formula & case & method & EA [eV] \\
\hline
CaCdCl$_4$ & sheet, uniaxial strain of -3% in the sheet plane, transverse to the shortest primitive vector & HSE06 & 3.49 \\